Ho2Si4CN6 in P21/c, aluminum-for-silicon substitution (AlSi), site 4e at 0.18 0.23 0.66 / DFT-HSE06 (remark: further charges may be stable; 4f levels left out) / acceptor level (0/−1) above Ev: 0.37 eV / acceptor level (0/−1) below Ec: 4.05 eV
LaPtAl (100) in Pnma, La termination above Al / DFT-r2SCAN / change in distance of the outermost La atoms from the slab midplane on relaxation: -0.12 angstrom
La3CuSiSe7 in P63, Cu migration by the interstitial mechanism, charge: 1, path: the easiest that leads in all three directions / r2SCAN+rVV10 on a learned potential's paths / 3D migration barrier: 0.37 eV
double perovskite Ba2CaTeO6, europium-for-calcium substitution (EuCa) / r2SCAN with HSE06 band edges (remark: further charges may be stable) / ZPL (h⁺ capture at q = 0): 3.34 eV / relaxation energy for hole capture in charge state 0: 0.78 eV / average vibrational quantum for hole capture by a center of charge 0: 75 meV / Huang–Rhys factor S (lower bound, hole capture, q = 0): 10.4 / classical energy barrier for hole capture by multiphonon emission at charge 0: 2.11 eV / emission peak energy for radiative hole capture in charge state 0: 2.57 eV
CaCu5-type lanthanum pentanickel, neutral nickel monovacancy (VNi), site 2c at 1/3 2/3 0, Ni-rich / DFT-r2SCAN / defect formation energy: 0.83 eV
CdAl4Sb4S (11-20) in R3m, CdAl4Sb4S termination above CdAl4Sb4S, from the bulk band edges / r2SCAN+rVV10 / E_vac − E_VBM: 5.06 eV
PtAuF6 (100) in P-1, half a plane of AuF2 termination above F, from the bulk band edges / DFT-HSE06 / electron affinity χ: 6.90 eV
Tm2MgSe4 in Fd-3m, (100) surface, ending in half a plane of Mg over Tm2Se4, from the bulk band edges / DFT-HSE06 (remark: 4f levels left out) / electron affinity χ: 3.72 eV
cubic yttrium sesquioxide, calcium–vacancy defect pair (CaY–VO) / DFT-r2SCAN / association energy for (Ca(Y)-V(O))^{•} from Ca(Y)′ + V(O)^{••} (positive means attraction): 0.95 eV / association energy for (Ca(Y)-V(O))^{×} from Ca(Y)′ + V(O)^{•} (positive means attraction): 0.52 eV / association energy for (Ca(Y)-V(O))′ from Ca(Y)′ + V(O)^{×} (positive means attraction): 0.09 eV
Sr2Ge3O8 in C2/m, vanadium-for-germanium substitution, site 4h at 0 0.26 0.5, in the growth that favours it most / r2SCAN with HSE06 band edges / formation energy with the Fermi level at midgap: 0.19 eV
tetragonal LaVO4 in I41/amd, F on O's site / r2SCAN with HSE06 band edges / free-to-bound emission linewidth at 300 K (hole capture in charge state 0): 0.75 eV
calcium magnesium silicide in Pnma, lithium-for-magnesium substitution (LiMg) / DFT-HSE06 / acceptor level (0/−1) above Ev: 0.00 eV / acceptor level (0/−1) below Ec: 0.29 eV